First-principles data

[r²SCAN] Pr2O2Te in I4/mmm: magnetic moment = 0.80 μB/atom